PBE gives rocksalt YS [#225] a density of states N(E) averaged over approximately EF ± 0.4 eV of 0.431 states/eV per atom.
LDA gives monoclinic VRuS4 [#14] (P = 5 GPa) a density of states N(E) averaged over approximately EF ± 0.4 eV of 0.445 states/eV per atom, a spin polarisation of the electronic states near the Fermi level of 7.36 % and a largest local magnetic moment (spin contribution) of 2.033 μB.
r2SCAN gives CSi11 [C222] a density of states N(E) averaged over approximately EF ± 0.4 eV of 0.322 states/eV per atom.
PBEsol predicts that orthorhombic AuAg9In2 [#65] (uniaxial strain ε = -1.6% along [100]) has a density of states N(E) averaged over approximately EF ± 0.4 eV of 0.285 states/eV per atom and a uniaxial stress (tension positive) of -2.334 GPa.